Simulation summary

the reaction MoF2* → MoF* + F* on Mo(110) precovered with 10.7 C per nm², 1.12 nm² cell; rev-vdW-DF2 (remark: the layer has a lower arrangement that the search missed; the surface itself rearranges; the layer rearranges into a higher form than its reference, and a lower one may exist; may include a further rebuilding of the surface; the saddle is mainly another motion than the bond's breaking); Mo-F distance in the transition state (breaking bond) 3.21 Å; magnitude of the transition state's imaginary frequency (rigid slab) 76 cm-1; net Bader charge on the adsorbate in the transition state -0.07 e; zero-point correction to the forward barrier 0.00 eV